Computed values

Formula & Symmetry & Case & Method & Remark & A$_{iso}$(⁶⁹Ga) [MHz] & Dipolar hyperfine coupling T(⁶⁹Ga) (A∥ = A$_{iso}$ + 2T) [MHz] \\
\hline
wurtzite GaN & - & nitrogen interstitial ($\mathrm{N_{i}}$), charge +1, spin 1, about Cs symmetry, nucleus: Ga with 4 N at 1.92 to 1.95 Å, 4.56 Å from the atom with the most spin, mean of 2 alike & HSE & the isotropic part lacks core polarization & 5.43 & 0.87 \\
beta-Ga$_2$O$_3$ & C2/m, monoclinic & nitrogen-carbon pair ($\mathrm{N_{O}}$–$\mathrm{C_{O}}$), charge 0, spin 1/2, on the O site with 3 Ga at a mean 1.87 Å and the O site with 3 Ga at a mean 1.87 Å, about Cs symmetry, nucleus: Ga with 3 O at 1.83 to 1.84 Å and 1 N at 1.97 Å, 2.75 Å from the atom with the most spin, mean of 2 alike & r2SCAN on HSE06 geometries & this charge is never the stable one; the isotropic part lacks core polarization; in a test radical the isotropic part was over 25% off the all-electron value & 189 & 11.8 \\